DFT results

r2SCAN with semicore states run on a-InGaZnO₄ (low density, 4.75 g/cc), Zn atom (bonded to 3 O at 1.88 Å), quenched structure 1, no defects (remark: such values missed their lab check; a learned potential made the glass) finished: ⁶⁷Zn quadrupolar coupling constant C_Q = 55.9 MHz